[Ru(H2O)6]³⁺(aq) + NH3(aq) ⇌ [Ru(NH3)(H2O)5]³⁺(aq) + H2O by r2SCAN-D4/SMD//B3LYP-D4 with 12 explicit outer waters (remark: the same calculation in ωB97M-V/SMD missed its lab check; the method's mean absolute error on like measurements is 1.9 log units) -> binding constant expressed as log10 K at 25 °C 10.0
gas-phase dissociative electron attachment e⁻ + SnMeF3 → SnMeF2⁻ + F by ωB97M-V//ωB97X-D3(BJ) (remark: not checked against measurements) -> thermochemical threshold at 0 K 2.00 eV
gaseous ZrCl(OH)2, name: chlorodihydroxozirconium by PBE0-D3(BJ)//ωB97X-D3(BJ) (remark: not checked against measurements) -> ionization energy without geometry relaxation 7.10 eV, adiabatic IP 6.85 eV, vertical electron affinity 0.38 eV, adiabatic EA 0.53 eV, anion VDE 0.99 eV
HfZrO4 (space group P-1), interstitial Si, an ordered alloy by G0W0 from r2SCAN + r2SCAN relaxation energies (remark: a lower state may be missing; the host's gap may be too narrow; not converged with the cell's size; not checked against measurements) -> (+2/0) defect level above the top of the valence band 4.43 eV
rock salt Al0.75Sc0.25N with Zn on 18.8% of the cation sites and compensating vacancies on 6.25% of the N sites, stress-free, one quasi-random Al27Sc12Zn9N45 cell by DFT-LDA (remark: the same calculation in HSE06 missed its lab check) -> calculated E_gap (counting any defect levels) 0.98 eV
alpha-cristobalite SiO2(101) with 4.9 surface NH2 sites/nm², reaction N-H* + RuO4 → N-RuO3(OH)*, 1.63 nm² cell by HSE06-D3(BJ)//r2SCAN+rVV10 (remark: r2SCAN+rVV10 missed its lab check on barriers; its electronic state is in doubt; the slab has a lower form; the surface is metastable, as it has a lower form) -> energy barrier with respect to the adsorbed state 1.47 eV, transition-state energy relative to the separated reactants 1.01 eV
NbVP (space group Pnma), r2SCAN structure, axes b < a < c by PBEsol + Boltzmann transport with a constant mean free path (remark: the same calculation in r2SCAN missed its lab check) -> apparent charge-carrier density from the modulus of the mean Hall constant at 295 K 3.51 ×10²² cm⁻³, μH(295 K) per nm of mean free path 1.54 cm² V⁻¹ s⁻¹
SiCl2N(CH3)2 on CsCl-structured RuSi(110), mixed Ru/Si termination by rev-vdW-DF2 (remark: this method missed its lab check) -> E_f vs. CH4(g), NH3(g), SiH4(g), HCl(g) and H2(g) -1.97 eV
Ni2Si (space group Pnma), neutral Si vacancy, removed Si referred to the pure element by RPBE on rescaled r2SCAN geometries (remark: not checked against measurements) -> formation energy E_f 1.83 eV
reaction Ru(cod)(CO)3* → Ru(cod)(CO)2* + CO* on Ru(0001), cod: 1,5-cyclooctadiene by harmonic transition-state theory on optB88-vdW//rev-vdW-DF2 (remark: the same calculation in rev-vdW-DF2 missed its lab check on barriers; a ligand is bound by another atom than usual; the saddle is mainly another motion than the bond's breaking) -> decadic logarithm of the forward rate coefficient in s⁻¹ at 200 °C 13.0, decadic logarithm of the forward rate coefficient in s⁻¹ at 300 °C 13.1, decadic logarithm of the forward rate coefficient in s⁻¹ at 400 °C 13.1
reaction MoOCl4* + Si* → MoOCl3* + SiCl* on Si-terminated hexagonal MoSi2(10-11) by optB88-vdW//rev-vdW-DF2 (remark: this method puts whole depositions too far uphill) -> energy change of the surface reaction, each species adsorbed on its own -0.67 eV
SiH3Cl* decomposition to SiH3* + Cl* over Ni/Si-terminated NiSi(111) with 2.6 atoms/nm² of predeposited silicon, 1.16 nm² cell by r2SCAN+rVV10//rev-vdW-DF2 (remark: not checked against measurements) -> energy change of the surface reaction, each species adsorbed on its own -0.91 eV
amorphous InGaZnO4 generated with a cooling rate of 3 K/ps, Ga atom (bonded to 4 O; 3.52 Å from the defect) at an O vacancy holding two H (charge +2; as one H on metal and a hydroxyl; the missing O was bonded to 2 In and 1 Zn; nearest metals In at 2.1 Å, Zn at 2.1 Å, In at 2.2 Å, Ga at 2.9 Å and Zn at 3.4 Å) by r2SCAN meta-GGA (remark: such values missed their lab check; a learned potential made the glass) -> ⁷¹Ga quadrupolar coupling constant C_Q 19.1 MHz, quadrupole asymmetry parameter η 0.23
otherwise H-covered 4H-SiC(000-1), reaction SiH3* → SiH2* + H* (decomposition of an adsorbed fragment; the group's H moves to a surface C atom that is two bonds from its site) at two neighbouring top atoms (C-SiH3 and bare C), 0.98 nm² cell by transition-state theory on rev-vdW-DF2//r2SCAN+rVV10 (remark: r2SCAN+rVV10 missed its lab check on barriers) -> lg(k/s⁻¹) at 1100 °C 10.7, lg(k/s⁻¹) at 1350 °C 11.0, lg(k/s⁻¹) at 1600 °C 11.3
LuZnSn2 (space group P4/nmm), r2SCAN structure by LAK -> mean Fermi velocity vF 8.99 ×10⁵ m/s
Si vacancy with added 2 H near the interface of SiO2 on the polar faces of 4H-SiC, 3.2 Å into the 4H-SiC from interface 1, the Si face, (0001), of 4H-SiC against SiO2 by r2SCAN meta-GGA (remark: one site in one model; not checked against measurements) -> binding energy of 2 H relative to free atoms (positive = bound), in charge state -1 before and after 8.26 eV, binding energy of 2 H relative to free atoms (positive = bound), in charge state -2 before and after 8.30 eV, binding energy (positive if bound) relative to 2 free H atoms (Fermi level at mid-gap of 4H-SiC) 8.26 eV, binding energy (positive if bound) relative to 2 free H atoms (Fermi level at the CBM of 4H-SiC) 8.09 eV
HCl on an initially clean (100) surface of MgO, coverage 0.71 per nm², reacted: split into Cl (on Mg) and H (on O), 1 Cl-H bond opened by r2SCAN+rVV10 -> nonlocal correlation contribution to the adsorption energy (dispersion) -0.11 eV
ZrO2:Si (Pca2₁, Si on 6.25% of cation sites), (001) film at -1% biaxial strain, one quasi-random Zr30Si2O64 cell, uniform polarization reversal through the tetragonal structure by r2SCAN+rVV10 -> mean anion displacement relative to the cations 0.493 angstrom, Z* of an anion averaged over its travel -1.99 e
AlN(10-10), with one F on each top Al and one H on each top N, after replacing 2.2 N per nm² by 3 F each, 0.93 nm² cell by r2SCAN+rVV10 (remark: a rebuilt layer, which a real surface needn't reach; from a provisional projection) -> mean ICOHP of the intact Al–N back bonds before modification, for surface Al bonded to 1 F of the added atoms -5.55 eV, average Al-N back-bond ICOHP after surface modification (unbroken bonds, surface Al with 1 added F) -5.80 eV
the reaction CH2OH* → CH2* + OH* on Rh(211) by r2SCAN+rVV10//rev-vdW-DF2 (remark: not checked against measurements; the slab's lower magnetic state isn't used) -> energy change of the surface reaction, each species adsorbed on its own -0.71 eV
gaseous IrO2I2, name: diiododioxoiridium by ωB97M-V//ωB97X-D3(BJ) (remark: not checked against measurements; unsure, as CCSD(T) disagrees; the double hybrid and the other functionals disagree) -> ionization energy without geometry relaxation 9.27 eV
bare RuAl(110) surface, surface Ru atom (bonded to 6 Al and 4 Ru, and to N and Sn of the adsorbate; 0.2 Å above the adsorbate-free surface's top heavy atom; one of 2 alike) beside intact adsorbed Sn(NMe2)4, coverage 1.00 per nm² by r2SCAN+rVV10 (remark: partly dissociated, with a bond stretched by over 18%; at best metastable, as a reacted form is lower) -> d_min(Ru–Al) 2.60 angstrom, longest Ru–Al bond 2.81 angstrom, d_min(Ru–Ru) 2.89 angstrom, length of the longest ruthenium–ruthenium bond 3.17 angstrom, surface–adsorbate Ru–N bond length 2.14 angstrom, surface–adsorbate Ru–Sn bond length 2.93 angstrom
wurtzite Al0.67Sc0.33N(0001) capacitor with short-circuited Al(111) electrodes, 8 cation planes thick, ordered alloy with zigzag chains of the rarer cation, fcc Al strained to fit the film, abrupt single-domain model, with 1 N removed and 1 O added for each outermost cation at its top interface, polarized away from the top interface by RPBE on r2SCAN+rVV10 geometries (remark: not checked against measurements; an electrode reconstructed in the reference capacitor) -> change in the top electron barrier on going from the stoichiometric to the off-stoichiometric interface -0.32 eV
La/Al co-doped SrTiO3 perovskite (1 La replacing Sr and 1 Al replacing Ti per 4 f.u.), lowest arrangement found, (111) film at -2% biaxial strain, space group P1, pseudocubic axes a ≤ b ≤ c by DFT (PBEsol) (remark: not checked against measurements; for one orientation of the dopants; the cell is polar, so this may be a frozen ferroelectric's response; omits the quantum motion that keeps real SrTiO3 non-polar; includes local shifts around the defects) -> polarization P from ionic displacements and formal charges 2.0 μC/cm2
coplanar O_S–V_S defect pair in 2D 2H-MoS2 (free-standing monolayer) by HSE06 hybrid DFT (remark: such values missed their lab check) -> (+1/0) defect level above the top of the valence band -0.06 eV, (+1/0) defect level below the bottom of the conduction band 2.29 eV, position of the +1/0 defect transition level relative to E_vac -6.44 eV, (0/−1) defect level above the top of the valence band 1.73 eV, (0/−1) defect level below the bottom of the conduction band 0.49 eV, position of the 0/-1 defect transition level relative to E_vac -4.64 eV
hydroxylated m-ZrO2(-111) surface (4.5 bridging OH/nm²), bis(ethylcyclopentadienyl)ruthenium adsorbed, 1.33 nm² cell by transition-state theory on r2SCAN+rVV10 (remark: not checked against measurements) -> Ea(molecular desorption, 250 °C) in the Arrhenius rate law 0.97 eV, log10 of the attempt frequency for molecular desorption in s⁻¹ at 250 °C 17.8, log10 of the rate coefficient for molecular desorption in s⁻¹ at 150 °C 6.1, log10 of the rate coefficient for molecular desorption in s⁻¹ at 250 °C 8.4, log10 of the rate coefficient for molecular desorption in s⁻¹ at 350 °C 9.9, log10 of the rate coefficient for molecular desorption in s⁻¹ at 450 °C 10.9
freestanding (001)-oriented tetragonal HfO2 (P42/nmc) thin film with a thickness of 6 cation layers, indexed on a 3.6 × 3.6 × 5.2 Å cell, with 2 HF taken up on each face per 25 Å² cell by HSE06 on r2SCAN+rVV10 geometries (remark: not checked against measurements; it may have no barrier to the lower form; sensitive to the arrangement of H; only metastable; the k-mesh can miss a band edge) -> bulk-referenced electron affinity (average of the two surfaces) 2.43 eV
gas-phase dissociation InMe(SMe) → In(SMe) + CH3 by ωB97M-V//ωB97X-D3(BJ) (remark: not checked against measurements) -> ΔE_diss(0 K) 0.90 eV
amorphous Al2O3 with 7.2 OH/nm², reaction PH3 → PH2* + H* (with the H going to the surface's O), 1.11 nm² cell by r2SCAN+rVV10 (remark: one patch of a glass that a learned potential made; other bonds change too; the slab has a lower form) -> Bader charge on the reacting Al atom in the transition state 2.58 e, Bader charge on the reacting O atom in the transition state -1.57 e, Bader charge on the reacting P atom in the transition state 0.50 e, Bader charge on the reacting H atom in the transition state 0.38 e
NH2/NH-terminated amorphous Si3N4 (4.3 NH2/nm², 4.3 NH/nm²), reaction [C7H5O2]* + MoO2Cl2 → Cl* + [C7H5O2]MoO2Cl at a full inhibitor layer of benzoic acid (bound by PhCOOH + NH2* → C7H5O2* + NH3; 4.3 per nm²), 1.16 nm² cell by r2SCAN+rVV10 (remark: not checked against measurements; its edge-sharing tetrahedra may be unusually reactive; one patch of a glass that a learned potential made; the slab has a lower form) -> final-state energy with products adsorbed, relative to reactants at infinite separation 0.34 eV, overall reaction energy, separated reactants to separated products 0.57 eV
CHF3 on clean anatase TiO2(101), coverage 0.86 per nm², intact by r2SCAN+rVV10 -> adsorbate net charge from Bader analysis -0.01 e, vacuum level shift ΔE_vac due to adsorption 0.09 eV
isolated neutral Na–As diatomic system, lowest electronic state found, relative to the separate atoms by scalar-relativistic CCSD(T) (remark: not checked against measurements) -> interaction energy at a separation of 0.2 Å 6958.9 eV, interaction energy at a separation of 0.25 Å 4422.4 eV, interaction energy at a separation of 0.3 Å 2898.7 eV, interaction energy at a separation of 0.35 Å 1966.5 eV, interaction energy at a separation of 0.4 Å 1375.4 eV, interaction energy at a separation of 0.45 Å 990.5 eV